Compound, Space group, System, Theory, Remark, Result
monoclinic zirconia, P21/c, "Cl at the O position, on the O site with 3 Zr neighbours at a mean 2.09 Å, net spin 0 μB at charge +3 and 1 μB at charge +2, in a metastable form at charge +2", DD-r²SCAN, it has rearranged away from the named sites; the same atoms are lower as another defect; one charge is never the lowest (negative U); one vibration describes it poorly; such values missed their lab check, "effective phonon energy ħΩ in charge state +3, along the +3/+2 configuration coordinate 41 meV; S (q = +2, from the q = +3 geometry) 120; effective phonon energy ħΩ in charge state +2, along the +3/+2 configuration coordinate 29 meV; PL FWHM (0 K, electron capture, initial charge +3) 0.81 eV"
zincblende zinc sulfide, F-43m, "P at the S position, net spin 0 μB at charge +1 and 1 μB at charge 0", DFT-HSE06, one vibration describes it poorly; such values missed their lab check, "effective phonon energy ħΩ in charge state +1, along the +1/0 configuration coordinate 32 meV; S (q = 0, from the q = +1 geometry) 110; effective phonon energy ħΩ in charge state 0, along the +1/0 configuration coordinate 26 meV"